Calculated properties

N12 gives La substituting for Ca in CaPd4P2 [P42/mnm] (1 in 4) a density of states within about 0.4 eV of the Fermi level of 0.535 states/eV per atom.

r²SCAN+SOC predicts that Ta1 Ti2 [P6/mmm] has a density of states within about 0.2 eV of the Fermi level of 1.236 states/eV per atom and a mean Fermi velocity of 2.822 10⁵ m/s.

PBEsol gives a (110)-oriented surface of Cr1 Cs2 F6 [Fm-3m] (12.6 Å thick layer) a work function of 5.6 eV.

PBEsol gives a neutral Se monovacancy (VSe) (site 1 of 3) in ordered ZnSe0.5Te0.5 [Cm] (36-atom supercell) a mean outward shift of the defect site's first shell of neighbours of -0.223 Å and a largest shift of a host atom of 1.128 Å.

PBEsol gives Sb at the Sn position (SbSn) in Chevrel-phase Mo6SnSe8 (1 in every 4 substituted) a density of states within about 0.4 eV of the Fermi level of 0.469 states/eV per atom.

r²SCAN gives a neutral F vacancy in LiRaFeF6 [P312] (27-atom cell) a mean outward shift of the defect site's first shell of neighbours of 0.235 Å and a largest shift of a host atom of 0.723 Å.

LDA predicts that a (110)-oriented surface of Ni2 Sc1 Ti1 [P4/mmm] (8.5 Å thick layer) (remark: doubtful: it includes the strain energy of another functional's geometry) has a surface energy of 1.7 J/m².

PBEsol predicts that Al1 Au2 [Cmc21] has a volume of 17 Å³ per atom.

HSE06 gives Cd at the Ir position (CdIr) in iridium dioxide [Pa-3] (1 in every 16 substituted) (remark: doubtful: the average over energy may be far from the value at the Fermi level itself, and can even change the other way) a density of states within about 0.4 eV of the Fermi level of 0.469 states/eV per atom.

r²SCAN predicts that a (110)-oriented surface of Ba1 Cd2 [Imma] (8.8 Å thick layer) has a work function of 2.8 eV.

WC predicts that NiAs-type scandium monotelluride (remark: doubtful: it includes the strain energy of another functional's geometry) has an energy of formation of -1.2 eV per atom.

SCAN predicts that Nb substituting for Ta (site 1 of 3) in TaMoC2 [P3] (1 in 9) (remark: doubtful: it includes the strain energy of another functional's geometry) has a substitution energy of 0.0 eV.

HSE06 predicts that Co1 Ga2 Hf1 Ir2 Ti2 [P-4m2] (remark: doubtful: it relaxed to a cell whose proportions differ from the given one's by over 8%) has a calculated band gap of 0.0 eV.

r²SCAN predicts that MnPt2Al [P4/mmm] (remark: not the ground state; without LO-TO splitting) has a top optical phonon of 351 cm⁻¹.

r²SCAN predicts that a neutral N monovacancy (VN) in N1 Zr4 [Pm-3m] (40-atom supercell, N-rich conditions) has a defect formation energy of 4.2 eV.

rev-vdW-DF2 predicts that Pt1 S4 Se2 Sn2 [Cm] (remark: doubtful) has a mean electron mass of 0.66 electron masses.